Ge5SSe3Te (No. 160) by r2SCAN -> softest optical mode frequency at q = 0 (negative if unstable) 34.93 1/cm, lattice thermal conductivity (κxx + κyy + κzz)/3 at 300 K 1.407 W/m·K, 300 K lattice thermal conductivity (LTC) transverse to the c axis 1.783 W/m·K, c-axis lattice thermal conductivity at 300 K 0.657 W/m·K, average κL at 300 K (isotopically pure) 1.418 W/m·K
GaAl2AsN2 (No. 156) by PBEsol -> calculated band-gap energy 0.00 eV
Sr3Al (No. 123) by LDA -> density of states within about 0.2 eV of the Fermi energy 1.082 states/eV per atom, average Fermi velocity 3.130 10⁵ m/s
Li2BaSiS4 (I-42m), on the lattice of Li2RaSiS4 by HISS -> calculated Eg (direct) 4.172 eV